Simulation summary

At the DFT-r2SCAN level, FeMn2Cr (#123) shows a modulus of rigidity (G) of 95.8 GPa, an E-modulus of 222 GPa, a Poisson ratio of 0.16, a calculated density of 7.26 g/cm3, a K of 107 GPa and a universal anisotropy of 0.60.
At the DFT-r2SCAN level, InCo4Ti5 (#123) shows a modulus of rigidity (G) of 71.0 GPa, an E-modulus of 182 GPa, a Poisson ratio of 0.28, a calculated density of 6.75 g/cm3, a K of 137 GPa and a universal anisotropy of 0.42.
At the DFT-r2SCAN level, Ga5MgSc4 (#123) shows a modulus of rigidity (G) of 27.9 GPa, an E-modulus of 74.6 GPa, a Poisson ratio of 0.34, a calculated density of 4.93 g/cm3, a K of 76.0 GPa and a universal anisotropy of 5.9.
According to DFT-r2SCAN, Hf6NS (#148) has a modulus of rigidity (G) of 70.5 GPa, an E-modulus of 181 GPa, a Poisson ratio of 0.28, a calculated density of 12.2 g/cm3, a K of 138 GPa and a universal anisotropy of 0.54.
At the DFT-r2SCAN level, Hf2Mg2BaO7 (#139) shows a modulus of rigidity (G) of 103 GPa, an E-modulus of 254 GPa, a Poisson ratio of 0.24, a calculated density of 7.16 g/cm3, a K of 160 GPa and a universal anisotropy of 0.12.
According to DFT-r2SCAN, Ti2Si (#62) has a modulus of rigidity (G) of 80.7 GPa, an E-modulus of 204 GPa, a Poisson ratio of 0.26, a calculated density of 4.50 g/cm3, a K of 140 GPa and a universal anisotropy of 0.58.
According to DFT-r2SCAN, LaSn5 (Immm) has a modulus of rigidity (G) of 26.5 GPa, an E-modulus of 68.7 GPa, a Poisson ratio of 0.29, a calculated density of 7.14 g/cm3, a K of 55.0 GPa and a universal anisotropy of 0.96.
At the DFT-r2SCAN level, Pd2Co3AgSe8 (#160) shows a modulus of rigidity (G) of 25.1 GPa, an E-modulus of 69.3 GPa, a Poisson ratio of 0.38, a calculated density of 6.95 g/cm3, a K of 94.6 GPa and a universal anisotropy of 0.14.
According to DFT-r2SCAN, ZnPd6Zr (#123) has a modulus of rigidity (G) of 56.0 GPa, an E-modulus of 152 GPa, a Poisson ratio of 0.36, a calculated density of 10.8 g/cm3, a K of 175 GPa and a universal anisotropy of 2.0.
According to r²SCAN+rVV10, TlI3 (#62) has a modulus of rigidity (G) of 6.2 GPa, an E-modulus of 16.4 GPa, a Poisson ratio of 0.33, a calculated density of 6.16 g/cm3, a K of 16.0 GPa and a universal anisotropy of 1.1.
According to r²SCAN+rVV10, AuAg2S2 (#139) has a modulus of rigidity (G) of 13.7 GPa, an E-modulus of 38.3 GPa, a Poisson ratio of 0.40, a calculated density of 7.85 g/cm3, a K of 58.8 GPa and a universal anisotropy of 15.
At the DFT-r2SCAN level, Ca2SnS3 (P-3m1) shows a modulus of rigidity (G) of 37.5 GPa, an E-modulus of 93.2 GPa, a Poisson ratio of 0.24, a calculated density of 3.42 g/cm3, a K of 60.3 GPa and a universal anisotropy of 0.60.